According to RPBE//rev-vdW-DF2, the reaction SiCl2OCH(CH3)2* → SiClOCH(CH3)2* + Cl* on Si-terminated C49-TiSi2(021) (axes a < c < b) (remark: not checked against measurements) has a reaction energy at infinite separation of the adsorbed species of -0.50 eV.
According to HSE06-D3(BJ)//r2SCAN+rVV10 with a ωB97M-V cluster correction, the etch step (*N)2(*NH)Si(SH) + HF(g) → (*N)2SiF(SH) + *NH2 (HF breaking the Si-N back bond (to *NH)) on (0001) surface of β-Si3N4 terminated by NH2 (6.0 nm⁻²) and NH (6.0 nm⁻²) (1.50 nm² slab model) (remark: r2SCAN+rVV10 missed its lab check on barriers) has an activation energy E_a with respect to the adsorbed reactant state of 2.13 eV, an E_TS (relative to separated reactants) of 1.44 eV and an energy barrier for the reverse reaction, starting from an intermediate of 0.89 eV.
According to r2SCAN + T-matrix, Ru on B's site in cubic BAs (F-43m) (charge +1) (remark: not checked against measurements) has a ν_res for phonon scattering of 3.1 THz.
According to r2SCAN molecular dynamics, one impact of a neutral 75 eV Ar atom on clean (100) surface of silicon with buckled dimers in a p(2×2) arrangement (incident perpendicular to a 0 K slab, targeted 0.1 Å from the uppermost Si atom, undeflected path passing 0.10 Å from a top Si atom and 1.82 Å from one 1.4 Å below the top, depths positive below and negative above the uppermost host atom) (remark: one trajectory, not a mean) has an instantaneous penetration depth of the projectile at 25.6 fs of -0.54 angstrom, an instantaneous penetration depth of the projectile at 48.5 fs of 0.00 angstrom, an instantaneous penetration depth of the projectile at 123 fs of 0.73 angstrom, an instantaneous penetration depth of the projectile at 207 fs of 0.46 angstrom, an instantaneous penetration depth of the projectile at 276 fs of -0.56 angstrom and an instantaneous penetration depth of the projectile at 333 fs of -1.75 angstrom.